crystal  symmetry  case  functional  remark  VBM depth below vacuum [eV]
V$_{2}$Ti$_{3}$O$_{9}$(20$\bar{1}$) surface  C2/c  terminated by O over Ti, O, O, O, Ti, O, V$_{2}$O, O, Ti, O, O, O, Ti, O, O and O, from the bulk band edges  r2SCAN+U  -  5.6
half-Heusler titanium nickel stannide(111) surface  -  terminated by Ti over Ni, from the bulk band edges  HSE06 hybrid DFT  -  4.0
BiOSe(112) surface  I4/mmm  terminated by Bi over Se, from the bulk band edges  r2SCAN meta-GGA  -  4.6
PbS$_{3}$(100) surface  P2$_{1}$/m  terminated by Pb over S, from the bulk band edges  HSE06 hybrid DFT  -  4.9
InAsS$_{3}$(103) surface  Pnma  terminated by S over As, S, 2 S, InS$_{2}$ and As, from the bulk band edges  HSE06 hybrid DFT  -  6.3
AgCuIn2Te4  I-4  (101) surface, ending in Ag over Te, from the bulk band edges  HSE06 hybrid DFT  -  5.3
MoAgF$_{6}$(1$\bar{1}$1) surface  P$\bar{1}$  terminated by F over 2 F, from the bulk band edges  HSE06 hybrid DFT  -  7.5
ZrPtSn  F-43m  (111) surface, ending in Sn over Pt, from the bulk band edges  r2SCAN meta-GGA  -  4.7
CaAsO$_{3}$(10$\bar{1}$) surface  P$\bar{1}$  terminated by As over O, from the bulk band edges  r2SCAN meta-GGA  -  6.0
PrLiO$_{2}$(102) surface  P2$_{1}$/c  terminated by PrO over O, from the bulk band edges  r2SCAN meta-GGA  4f levels left out  4.4
RuHoSr$_{2}$O$_{6}$(010) surface  P2$_{1}$/c  terminated by O over O and Sr, from the bulk band edges  HSE06 hybrid DFT  4f levels left out  6.6
GaCd$_{2}$AgS$_{4}$(010) surface  Pmn2$_{1}$  terminated by Cd$_{2}$S$_{2}$ over GaS, from the bulk band edges  HSE06 hybrid DFT  -  6.6